* Na2AlNbO5 [Cc]: r2SCAN density ρ 3.77 g/cm³, E_compound − E_competing phases 19 meV/atom, cohesive energy of the solid 5.69 eV per atom
* Tl2SnSiTe4 [P21/c]: r2SCAN+rVV10 modulus of rigidity 9 GPa, Young's modulus E 23 GPa
* YScTe6 [Amm2]: r2SCAN+rVV10 width of the spectral range with hyperbolic behavior 1.61 eV, CIELAB chroma 7, CIELAB lightness 74, CIELAB a* 2, b* value 7, lowest principal plasma energy 0.61 eV
* (21-30) hexagonal antiperovskite Ba3BiN surface: r2SCAN (remark: perhaps lowered by a distortion) surface formation energy 0.54 J/m^2
* Gd5Sc3O12 [I212121]: HSE06, on the structure from r2SCAN high-frequency relative permittivity 3.84
* Pt2TiO6 [Pnnm]: Boltzmann equation in r2SCAN+U proportion of κ_lat due to intermode phonon tunnelling at 300 K (Boltzmann transport, r²SCAN+U) 2.22 %, r2SCAN+U Boltzmann-transport phonon thermal conductivity anisotropy factor (highest/lowest direction) at T = 300 K 2.96, smallest principal value of the lattice thermal conductivity tensor at 300 K from the Boltzmann transport equation with r²SCAN+U 13.95 W/mK, mean fractional linewidth ⟨Γ/ω⟩ at T = 300 K from the r2SCAN+U phonon Boltzmann equation 1.69 %, κ_l,avg (300 K, phonon BTE, r2SCAN+U) 24.07 W/mK
* CrHfSbO6 [Pnc2]: r2SCAN+U modulus of rigidity 101 GPa, Young's modulus E 262 GPa
* TlMnBr3 [Cmcm], wavelength: 193: HSE06 193 nm refractive index calculated with the HSE06 hybrid functional 2.40, optical birefringence at a wavelength of 193 nm based on the HSE06 electronic structure 0.168
* ZnAlB6 [Cmce]: r2SCAN density ρ 3.46 g/cm³, E_compound − E_competing phases 211 meV/atom, cohesive energy of the solid 5.11 eV per atom, DOS(E_F) 0.09 per eV per atom
* MnSi3P5 [P1]: r2SCAN volume 15.8 Å³ per atom
* SiS2 [P21/c]: r2SCAN+rVV10 enthalpy of formation -0.75 eV per atom; vs experimental value: SiS2 (Ibam): formation enthalpy -250.6 kJ/mol (298 K)
* Lu3Cu6ScIn2O12 [C2/m]: Boltzmann equation in the hybrid HSE06 ratio of maximum to minimum directional lattice thermal conductivity at 300 K from the Boltzmann transport equation with HSE06 1.50, HSE06-BTE phonon thermal conductivity at 300 K, minimised over all directions 12.10 W/mK, mean frequency-normalised phonon linewidth at 300 K from HSE06 Boltzmann transport 1.50 %, direction-averaged lattice thermal conductivity κ_lat at 300 K from the HSE06 phonon BTE 14.72 W/mK, average lattice thermal conductivity at 300 K for a grain size of 50 nm (HSE06) 4.6 W/mK
* Ca6BiO6 [I4/mmm]: r2SCAN, from the optical spectrum ħω_p (Drude) 4.17 eV
* Bi6PoTe2 [P-3m1]: r2SCAN+D4 density ρ 8.87 g/cm³, E_compound − E_competing phases 16 meV/atom, DOS(E_F) 0.046 per eV per atom
* Sc2N [R-3m]: r2SCAN incompressibility 106 GPa
* Na4MgFe3(PO4)4 [P-1]: r2SCAN+U enthalpy of formation -2.43 eV per atom
* CaBeSi [P63/mmc]: r2SCAN+rVV10 density ρ 2.26 g/cm³, E_compound − E_competing phases 28 meV/atom, cohesive energy of the solid 4.05 eV per atom, DOS(E_F) 0.21 per eV per atom
* CuMg(SO4)2 [P21/c]: r2SCAN+U modulus of rigidity 44 GPa, Young's modulus E 109 GPa
* SiAsTe3 [R3m]: r2SCAN incompressibility 28 GPa
* In2Al3Sb5 [C2]: r2SCAN+rVV10 theoretical minimum direct energy gap 1.27 eV
* Ru2TaIn [Fm-3m], temperature: 300: Boltzmann equation in r2SCAN+rVV10 (remark: without scattering by electrons) average lattice thermal conductivity at 300 K (r2SCAN+rVV10) 24.2 W/mK, 300 K lattice thermal conductivity (LTC) in the lowest-κ direction from r2SCAN Boltzmann transport calculations 24.19 W/mK, r2SCAN Boltzmann-transport lattice thermal conductivity anisotropy (highest/lowest direction) at 300 K 1.00
* NaVO3 [R3c]: DD-RSH-CAM theoretical smallest vertical gap relative to the band gap E_g, both from DD-RSH-CAM 0.22 eV
* Ca2Rh3Sb [R-3m], (01-15) surface: r2SCAN E_vac − E_F 3.55 eV
* Hg2AuAlTe4 [I-42m]: r2SCAN+rVV10 enthalpy of formation -0.23 eV per atom
* BeGeN2 [P-4m2], carriers: electrons: a model fitted to full electron-phonon transport (PBEsol, on bands fitted to HSE06's, with spin-orbit coupling) maximum n-type power factor (direction-averaged, from a model fitted to full matrix elements) 20 μW/(cm K²)
* Ge7Te8 [Fm-3m]: r2SCAN+rVV10 modulus of rigidity 28 GPa, Young's modulus E 71 GPa
* AlSbO4 [Cmmm], gap: G0W0, wavelength: 589, thickness: 500: r2SCAN with independent particles and G0W0's gap, at 589 nm refractive index n at 589 nm (below the direct band gap) 1.84, optical birefringence at λ = 589 nm (provided ħω is below the direct bandgap) 0.072
* Sc3NiAl3Ge2 [P-62m], (21-30) surface, no spin: r2SCAN surface formation energy 1.37 J/m^2
* KYHf3CN4 [P63mc]: HSE06 theoretical minimum direct energy gap 1.99 eV
* Zn2PI [Pna21], temperature: 300: r2SCAN+rVV10 maximum directional lattice thermal conductivity at 300 K from the Boltzmann transport equation with r2SCAN 1.13 W/mK, isotopically pure average lattice thermal conductivity at 300 K (r2SCAN, BTE) 1.06 W/mK, four-phonon scattering rate of heat-carrying phonons normalized to their total rate at 300 K (Boltzmann equation, r2SCAN functional) 22.2 %, phonon MFP at 50% of cumulative κ_L at 300 K from the Boltzmann transport equation with r2SCAN 9.7 nm, κ_lat along the a axis at 300 K from the phonon Boltzmann equation in r2SCAN 1.00 W/mK, lattice thermal conductivity along the b axis at 300 K (BTE, r2SCAN) 1.01 W/mK
* SrCaScN2 [P3m1], spin-orbit: if heavy: phonons alone in r2SCAN, at 300 K ρ_ph(300 K) from r2SCAN with any SOC correction 6.73 micro-ohm cm, conduction-electron mean free path at 300 K calculated with r2SCAN plus any correction for spin-orbit interaction 68.6 nm
* Mn2NH [R-3m]: r2SCAN net spin moment 0.00 μB/atom